DFT results

## Σ31 (7-32)[11-2] symmetric tilt grain boundary in CsCl-type RhAl
r2SCAN results
radius of the largest interstitial hole, to the nearest nucleus: 2.17 angstrom

## amorphous InGaZnO4 of low density (5.53 g/cm³), In atom (neighbours O at 2.01, 2.01, 2.03, 2.23 and 2.27 Å; nearest metal In at 3.08 Å), defect-free, quenched sample 5
r2SCAN results
remark: not checked against measurements; a learned potential made the glass
In 1s binding energy shift in the initial-state approximation, relative to the In mean in the pristine film: -0.17 eV